Computed values

* Ta diffusion along the Σ13 (31-40)[0001] symmetric tilt grain boundary in hcp Ru: PBEsol (remark: the same calculation in r2SCAN missed its lab check; may depend on the cell's width) minimum activation energy over directions, referenced to bulk diffusion -1.86 eV, minimum Qgb plus segregation energy, relative to lattice diffusion -2.87 eV
* Ga migration along the Σ5 (210)[001] symmetric tilt grain boundary in fcc Cu: RPBE (remark: the same calculation in r2SCAN missed its lab check; may depend on the cell's width) minimum activation energy over directions, referenced to bulk diffusion -0.94 eV, minimum Qgb plus segregation energy, relative to lattice diffusion -1.11 eV